Task: estimate the DFT (r2SCAN) result for the vacancy-Mg pair (V_N–Mg_Si) in β-Si3N4 (P63/m) (3-fold Si-coordinated N site, mean distance 1.73 Å, total magnetic moment 0 μB for q = -1 and 1 μB for q = -2) (remark: such barriers missed their lab check, and real ones can be far lower).
Answer: classical barrier to electron trapping by the defect in charge state -1, from configuration-coordinate curves 0.04 eV, Marcus activation energy for electron capture by the defect in charge state -1 0.04 eV and Marcus barrier for valence-band hole capture by the -2 charge state 2.04 eV

Task: estimate the DFT (r2SCAN) result for Pd on Hf's site in monoclinic HfO2 (P21/c) (net spin 0 μB at charge 0 and 1 μB at charge -1) (remark: from an extrapolated curve; such barriers missed their lab check, and real ones can be far lower).
Answer: classical barrier to electron trapping by the defect in charge state 0, from configuration-coordinate curves 0.73 eV

Q: What does HISS give for antisite Si on the C sublattice in 4H-SiC (at the k site of C, total magnetic moment 1 μ_B for q = +1 and 0 μ_B for q = 0) (remark: from an extrapolated curve; such barriers missed their lab check, and real ones can be far lower)?
A: The hole capture barrier Eb (classical, CCD, initial charge state q = 0) is 0.00 eV.

Task: estimate the DFT (r2SCAN) result for a F atom occupying a N lattice site in GaN (spin-polarized, total moment 0 μB at charge state +2 and 1 μB at charge state +1) (remark: one charge is never the lowest (negative U); one vibration describes it poorly; such barriers missed their lab check, and real ones can be far lower).
Answer: hole capture barrier Eb (classical, CCD, initial charge state q = +1) 0.32 eV

Q: What does hybrid DFT (HSE06) give for a Re atom occupying a Si lattice site in alpha-quartz SiO2 (spin-polarized, total moment 2 μB at charge state +1 and 1 μB at charge state 0) (remark: from an extrapolated curve; such barriers missed their lab check, and real ones can be far lower)?
A: The classical barrier to electron trapping by the defect in charge state +1, from configuration-coordinate curves is 1.28 eV.

Q: What does hybrid DFT (HSE06) give for the Ni-S pair (Ni_i–S_Si) in Si (spin-polarized, total moment 0 μB at charge state +2 and 1 μB at charge state +1) (remark: such barriers missed their lab check, and real ones can be far lower)?
A: The hole capture barrier Eb (classical, CCD, initial charge state q = +1) is 0.22 eV and the Marcus barrier for valence-band hole capture by the +1 charge state is 0.35 eV.

Task: estimate the DFT (r2SCAN) result for the Ga vacancy in beta-Ga2O3 (C2/m) (Ga site type: 4 × O at mean 1.84 Å, spin polarization 1 μB at q = -2 and 0 μB at q = -3, metastable minimum used for q = -3) (remark: one charge is never the lowest (negative U); such barriers missed their lab check, and real ones can be far lower).
Answer: classical barrier to electron trapping by the defect in charge state -2, from configuration-coordinate curves 0.03 eV and Marcus activation energy for electron capture by the defect in charge state -2 0.08 eV